{"compound": "ordered Hf0.5Zr0.5O2", "space_group": "Pc", "system": "complex formed by La incorporated on the Hf sublattice and W incorporated on the Hf sublattice (La_Hf–W_Hf), polar orthorhombic phase, Hf and Zr in alternate (001) planes, charge -2, spin 3/2, about C1 symmetry", "method": "HSE", "net spin on all the Hf atoms [electrons]": 0.03, "net spin on all the La atoms [electrons]": 0.01, "net spin on all the O atoms [electrons]": 0.62, "net spin on all the W atoms [electrons]": 2.19, "net spin on all the Zr atoms [electrons]": 0.15}
{"compound": "hafnon (hafnium silicate)", "system": "Sc incorporated on the Hf sublattice (Sc_Hf), charge +1, spin 1, about C1 symmetry", "method": "r²SCAN on HSE06 geometries", "remark": "a lower, rearranged state exists", "net spin on all the Hf atoms [electrons]": -0.03, "net spin on all the O atoms [electrons]": 2.08, "net spin on all the Sc atoms [electrons]": -0.01, "net spin on all the Si atoms [electrons]": -0.04}
{"compound": "monoclinic hafnium oxide", "system": "complex formed by In incorporated on the Hf sublattice and In incorporated on the Hf sublattice (In_Hf–In_Hf), charge -1, spin 1/2, about C1 symmetry", "method": "PBEsol on HSE06 geometries", "remark": "this charge is never the stable one", "net spin on all the Hf atoms [electrons]": -0.03, "net spin on all the In atoms [electrons]": -0.01, "net spin on all the O atoms [electrons]": 1.03}